r²SCAN+rVV10 with HSE06 band edges gives an orthorhombic NiSi (011)/orthorhombic Cu2HgSiS4 (110) Schottky contact (remark: this method failed a lab check: a barrier's change between two metals on one substrate) an electron injection barrier of 0.555 eV and a hole injection barrier of 1.09 eV.
r²SCAN with HSE06 band edges predicts that Yb on top of InGaP2 (110) (remark: this method failed a lab check: a barrier's change between two contacts on one III–V crystal; this method failed a lab check: a barrier's change between two nitrides or other such compounds on Si or Ge) has an electron injection barrier of 0.604 eV and a hole injection barrier of 1.13 eV.